At the r2SCAN ΔSCF on HSE06 geometries level, a Si atom (bonded to 2 O at 1.62 Å and 2 Si at 2.32 to 2.35 Å; bonded to the added O; 1.0 Å into the Si from the interface) at interstitial O (charge 0; 0.3 Å into the Si from the interface) in a stack of SiO2 layer on the (110) surface of silicon (remark: atoms' shifts narrowly missed their lab check; one small model of the interface; the frozen core made Si's shifts 12% too large in test molecules) shows a ΔE_B(Si 2p) referenced to the mean E_B inside the Si without the defect of 1.41 eV.
At the PBEsol ΔSCF on r2SCAN geometries level, the Si(Hf)-Va(O) associate in hafnon (hafnium(IV) silicate) (charge -2, atom: Si with 3 O at 1.89 to 2.02 Å, part of the defect) (remark: such values missed their lab check; the frozen core may make Si's shifts 10 to 20% too large) shows a Si 2p core-level shift relative to the perfect crystal of -1.44 eV.
According to HSE06 ΔSCF, a Si atom (bonded to 2 Si at 2.31 to 2.34 Å and 1 Ge at 2.44 Å; 0.0 Å from the defect's centre; 0.7 Å into the Si0.75Ge0.25 from the interface) at a Si dangling bond (backed by two Si and one Ge, a centre of the Pb family) (charge -1; 0.7 Å into the Si0.75Ge0.25 from the interface) in a stack of SiO2-capped Si0.75Ge0.25(001) pseudomorphically strained to silicon (remark: atoms' shifts narrowly missed their lab check; one small model of the interface; the alloy is an ordered stand-in; the frozen core made Si's shifts 12% too large in test molecules) has a Si 2p core-level shift relative to the same atom in the defect-free structure of -1.48 eV.
According to r2SCAN ΔSCF, Si on Zr's site next to Y on Zr's site in monoclinic ZrO2 (P21/c) (charge -1, atom: Si with 4 O at 1.64 to 1.70 Å, part of the defect) (remark: such values missed their lab check; the frozen core may make Si's shifts 10 to 20% too large) has a Si 2p XPS chemical shift vs. Si on the Zr site (q = 0) of -0.31 eV, an initial-state contribution to the Si 2p core-level shift relative to substitutional Si on the Zr site in charge state 0 of -0.37 eV and a core-hole screening contribution to the Si 2p binding-energy shift with respect to substitutional Si_Zr with charge 0 of 0.06 eV.